Cd1 Pb2 Se1 Te2 (P3m1, #156), (11-20) facet, 10.9 Å slab by WC => calculated band-gap energy 1.0 eV
N4 Sc2 Zr3 (P-3m1, #164), (10-10) facet, 11.1 Å slab by HISS => calculated band-gap energy 0.0 eV
rhodium(III) bromide (C2/m, #12) by r²SCAN+D3(BJ) => calculated band-gap energy 1.4 eV
S2 Te2 Y3 (C2/m, #12), (001) facet, 21.5 Å slab by hybrid DFT (HSE06) => calculated band-gap energy 0.0 eV